formula & space group & case & theory & result \\
\hline
RbHS$_3$ & P2$_1$, no. 4 & - & r²SCAN+rVV10 & modulus of rigidity (G) 6 GPa; elastic modulus (E) 17 GPa \\
Ga$_2$Si$_2$O$_7$ & P2$_1$/c, no. 14 & - & DFT-r2SCAN & total magnetic moment per atom 0.00 μB/atom \\
ordered MgTe$_{0.8}$S$_{0.2}$ & I$\bar{4}$m2, no. 119 & gap: G0W0, wavelength: 589, thickness: 500 & DFT-r2SCAN & theoretical Kane energy E$_P$ of the lowest direct interband transition 3.61 eV \\
rhombohedral BiAlO$_3$ & - & - & DFT-HSE06 & theoretical minimum direct energy gap 4.14 eV \\
rubidium scandium fluoride (RbScF$_4$) & Pmmn, no. 59 & - & DFT-HSE06 & theoretical bandgap energy 8.59 eV \\
yttrium orthoborate (YBO$_3$) & Cmcm, no. 63 & (100)-oriented surface & DFT-r2SCAN & surface energy 0.81 J m-2 \\
lithium hafnium nitride (LiHf$_2$N$_3$) & Cmcm, no. 63 & - & DFT-HSE06 & theoretical bandgap energy 1.54 eV \\
CaTiGeO$_5$ & C2/c, no. 15 & - & Boltzmann equation in r²SCAN & proportion of κ$_L$ due to wave-like phonon tunnelling at 300 K (Boltzmann equation, r2SCAN) 35.53 %; κ$_{ph}$ anisotropy ratio (max/min, 300 K, r2SCAN-BTE) 1.37; κ$_{lat}$ along the lowest-conductivity axis (T = 300 K, r²SCAN) 2.19 W/(m·K); average phonon broadening relative to mode frequency at 300 K from the BTE with the r2SCAN functional 6.13 %; mean κ$_{lat}$ at T = 300 K obtained by solving the phonon Boltzmann equation with r2SCAN force constants 2.66 W/(m·K) \\